Within r²SCAN, Sm$_2$Si$_2$O$_7$ [Fd$\bar{3}$m, No. 227] is found to have a B$_0$ of 236 GPa.